According to MACE-MPA-0 (machine-learned potential), the point defect Va(As)^{×} (next to 3 Pd and 6 Y) in YPdAs (P31m, #157) (27-atom cell, from the pure elements) has a formation energy of 3.24 eV.

According to SG4, the point defect Va(Mo)^{×} (next to 4 Nb and 4 Ta) in ordered Ta0.25Nb0.75Mo (Pmmm, #47) (32-atom cell, from the pure elements) (remark: doubtful: it includes the strain energy of another functional's geometry) has a formation energy of 3.60 eV.

According to PBEsol, the point defect Va(Co)^{×} in Nb2RhCo (P4/mmm, #123) (32-atom cell, from the pure elements) has a formation energy of 2.00 eV.

At the LDA level, a neutral Sn vacancy in ScZr3Sn2 (P-4m2) (24-atom cell, from the pure elements) (remark: doubtful: it includes the strain energy of another functional's geometry) shows a formation energy of 4.30 eV.

According to r2SCAN+SOC, a neutral C vacancy (next to 2 Mo, 3 Ti and 1 W) in WTi3Mo2C6 (C2/m) (36-atom cell, from the pure elements) (remark: doubtful: it includes the strain energy of another functional's geometry) has a formation energy of -0.04 eV.

According to PET-MAD-S 1.6 (machine-learned potential), the point defect Va(Al)^{×} in Mg3AlB8 (P6/mmm, #191) (48-atom cell, from the pure elements) has a formation energy of 1.89 eV.

According to PBEsol, the point defect Va(Te)^{×} (site 8 of 8) in ordered Cd0.125Zn0.875Te (P3m1, #156) (48-atom cell, from the pure elements) has a formation energy of 3.06 eV.

At the r2SCAN+D3(BJ) level, a neutral Mo vacancy (site 2 of 2) in ZrMoN2 (R-3) (48-atom cell, from the pure elements) (remark: doubtful: a reported test of magnetic order or of stability may not show what is said of it) shows a formation energy of 1.32 eV.